Simulation summary

Within HSE06, Cu(i)–Ge(Si) in α-quartz silica (space group P3221) (charge 0, spin 1/2, about C1 symmetry, nucleus: O with 1 Si at 1.61 Å, 1 Cu at 1.93 Å and 1 Ge at 2.09 Å, 1.93 Å from the atom with the most spin) (remark: this charge is never the stable one) is found to have a net p spin on the atom (in its PAW sphere) of 0.155 electrons. initially bare rutile-phase SnO2(110) with O replaced by Br (2 Br per O) at an areal density of 7.0 O nm⁻² (periodic surface cell, 1.29 nm² in area) was studied in r2SCAN+rVV10 (remark: a rebuilt layer, which a real surface needn't reach; from a provisional projection; sensitive to the slab's thickness), where its mean Br-Sn ICOHP (added Br bonded to 1 Sn) equals -5.42 eV and its mean Br-Sn bond order ICOBI (added Br bonded to 1 Sn) equals 0.86. An O atom (bonded to 1 Ga and 2 Zn at 1.79 to 1.93 Å) in amorphous ternary oxide containing gallium and zinc in a mole ratio of 1 to 5 (defect-free, melt-quenched sample 5) was studied in r²SCAN (remark: such values missed their lab check; a learned potential made the glass; the sign means little, as η is near 1), where its quadrupole coupling C_Q of ¹⁷O equals 3.77 MHz and its field-gradient asymmetry η equals 0.92. Within r2SCAN+rVV10, the reaction Ti(NMe2)4 → Ti(NMe2)3* + NMe2* (dissociative adsorption) on clean Ni(111) (slab model with a 0.83 nm² lateral cell) (remark: crowded by its periodic images) is found to have a Ti-N distance at the transition state (a bond that the reaction breaks) of 2.95 Å and a lower bound on the transition state's imaginary frequency of 230 cm-1. Within rev-vdW-DF2, SiHI2* dissociation to SiI2* and H* on C54-phase TiSi2(131) with mixed Si/Ti termination (indexed with a < b < c) (remark: a lower path, on which other bonds change too, may exist) is found to have a Si-H distance in the transition state (breaking bond) of 2.99 Å, a magnitude of the transition state's imaginary frequency (rigid slab) of 380 cm-1, a net Bader charge on the adsorbate in the transition state of -0.95 e and a zero-point correction to the forward barrier of -0.09 eV. Within r²SCAN, the oxygen vacancy with an added fluorine atom near the interface of Al2O3 deposited on GaN(0001) (a-Al2O3/GaN(0001) Ga-face, interface 1, 2.7 Å into the a-Al2O3) (remark: one site in one model; includes a wider rearrangement of the stack; a lower structure may be missing; not checked against measurements) is found to have a binding energy (positive if bound) relative to interstitial F 5.2 Å into the amorphous Al2O3 (Fermi level at the VBM of GaN) of 0.24 eV, a binding energy (positive if bound) relative to interstitial F 5.2 Å into the amorphous Al2O3 (Fermi level at mid-gap of GaN) of 0.24 eV and a binding energy (positive if bound) relative to interstitial F 5.2 Å into the amorphous Al2O3 (Fermi level at the CBM of GaN) of 0.24 eV. Within r²SCAN, N(O)–Al(Y) in cubic yttrium oxide (charge 0, C1 symmetry, local vibrational mode: the highest of 2) (remark: its lab check passed, but had no case like this; may lie within the host's longitudinal optical band) is found to have an isotope shift of the harmonic wavenumber (¹⁵N in place of ¹⁴N at the defect's N) of -0.6 cm-1. Within r²SCAN, a freestanding [110]-oriented nanowire, 0.87 nm in diameter, of trimolybdenum silicide (Mo3Si) (space group Pm-3n) (modeled as a periodic Mo21Si7 cell of 28 atoms) (remark: this method missed its lab check on elements' work functions) is found to have a work function of 3.73 eV. Within r2SCAN on r2SCAN+rVV10 geometries, a C atom (in CO; bonded to O, and to 3 Co of the surface; one of 2 alike) of the adsorbed product of the step W(CO)5* → W(CO)4* + CO* (earlier: W(CO)6 dissociates at its bond to CO) on clean Co(0001) surface (at a coverage of 1.19/nm²) (remark: the product may have lower forms) is found to have a Bader charge of C (ground state) of 0.65 e, a Bader charge of C (with the core hole, counting its charge) of -0.01 e, a local spin moment of C (ground state) of -0.04 μB, a local spin moment of C (with the core hole) of -0.11 μB, an adsorbate's gain of Bader electrons with the core hole (which overstates the charge transfer) of 1.13 and a range of the initial-state C 1s shifts over the like atoms (highest less lowest) of 0.06 eV. the gas-phase reaction MoO2Br2 + Si(NH2)(OSiH3)3 → MoO(OSi(OSiH3)3)(NH2)Br2 (second reactant: a molecular model of an amino group on oxide; surface modeled: silicon oxynitride) was studied in transition-state theory with Eckart tunneling on ωB97M-V//ωB97X-D3(BJ) (remark: not checked against measurements; another of the model's groups binds in the highest saddle, which may lie too low), where its log10 of the rate constant in cm³ molecule⁻¹ s⁻¹ (100 °C, high-pressure limit) equals -21.1, its log10 of the rate constant in cm³ molecule⁻¹ s⁻¹ (200 °C, high-pressure limit) equals -20.6, its log10 of the rate constant in cm³ molecule⁻¹ s⁻¹ (300 °C, high-pressure limit) equals -20.2 and its log10 of the rate constant in cm³ molecule⁻¹ s⁻¹ (400 °C, high-pressure limit) equals -19.9. C_3≡C• dangling bond near the interface of SiO2 on diamond(111) (0.7 Å into the diamond from interface 1, total charge 0, reaction: C• + HF → C-F + H) was studied in r²SCAN (remark: one path at one site in one model; not checked against measurements), where its energy of the initial state relative to the neutral dangling bond alone and HF in the gas equals -0.22 eV, its energy of the transition state relative to the neutral dangling bond alone and HF in the gas equals 2.81 eV, its energy of the final state relative to the neutral dangling bond alone and HF in the gas equals 1.97 eV and its reaction energy from separated reactants to separated products equals 2.00 eV. Within r²SCAN, boron arsenide (BAs) (space group F-43m) (relaxed (111)[11-2] shear, constant hydrostatic P = 4 GPa, stress and strain measured from the pressurized state) is found to have a strain normal to the plane (at 42% shear strain) of 0.8 %, a strain normal to the plane (at 45.5% shear strain) of 0.8 %, a strain normal to the plane (at 49% shear strain) of 0.8 %, a strain normal to the plane (at 52.5% shear strain) of 0.8 % and a strain normal to the plane (at 56% shear strain) of 0.7 %. Within rev-vdW-DF2, CH3CH2OH adsorbed on CH2CHCH2-precovered Ir(111) with 2.9 CH2CHCH2 per nm² (slab area 1.03 × 10⁻¹⁴ cm² per cell) is found to have a net Bader charge on the adsorbate of -0.06 e, a work function change on adsorption of 0.31 eV and a highest harmonic wavenumber of the adsorbate of 3328 cm-1. the reaction Rh(acac)(cod)* → Rh(cyclo[CCH2CH2CHCHCH2CH2CH])(acac)* + H* on Rh(211) precovered with 4.5 Si per nm² (1.78 nm² cell, acac: acetylacetonate, cod: 1,5-cyclooctadiene) was studied in r2SCAN+rVV10//rev-vdW-DF2 (remark: the same calculation in rev-vdW-DF2 missed its lab check on clean surfaces' barriers; the clean surface was searched harder than the layer; the slab's lower magnetic state isn't used; it binds differently on the clean surface), where its energy of the transition state less that on the clean surface, both relative to the gas equals 0.58 eV. Within HSE06, Y(Al)–Ti(Al) in aluminum nitride (AlN) (charge -1, spin 1, about Cs symmetry, nucleus: Al with 4 N at 1.85 to 1.92 Å, 2.87 Å from the atom with the most spin, mean of 2 alike) is found to have a quadrupole coupling eQVzz/h of ²⁷Al of 1.87 MHz, a field-gradient asymmetry η of 0.36, a net spin on the atom (in its Voronoi cell) of 0.020 electrons, a net s spin on the atom (in its PAW sphere) of 0.001 electrons and a net d spin on the atom (in its PAW sphere) of 0.004 electrons. Within PBE0-D3(BJ) on r2SCAN+rVV10 geometries, the reaction Si-C + H2S → Si-SH + H-C of one molecule with one Si-C bond in amorphous SiOCN with 11% H (modelled as Si40O40N18C10H14) (at one 1.88 Å bond picked as typical, with the attacked Si bonded to 2 O, 1 N and 1 C, and the leaving C to 2 H and 2 Si at angles of 106°, 106° and 129° to the bond) (remark: the same calculation in r2SCAN+rVV10 missed its lab check on reaction energies; the glass is a bond-switching model) is found to have a reaction energy (from the free gas and the empty glass, negative if favourable) of 1.05 eV.